Compound, Symmetry, Case, Functional, Average nearest-neighbor distance [Å], Shortest Ge–neighbor distance in the first coordination shell [Å], d_max from Ge to its first coordination shell [Å]
Hf5Ge3, P63/mcm, "-1.5% biaxial strain in the (0001) plane, other dimensions held", r2SCAN, 2.701, 2.681, 3.251